the dissociation step *Mo(CH2CHCH2)(CO) → *Mo(CH2CHCH2) + *CO on the (110) facet of Mo was studied in r2SCAN+rVV10//rev-vdW-DF2 (remark: this method puts whole depositions too far uphill), where its ΔE_rxn (species adsorbed separately) equals 0.60 eV.
Within RPBE//rev-vdW-DF2, the dissociation of adsorbed HCOO into adsorbed HCO and O on Ru(10-11) (remark: not checked against measurements) is found to have a ΔE_rxn (species adsorbed separately) of -0.29 eV.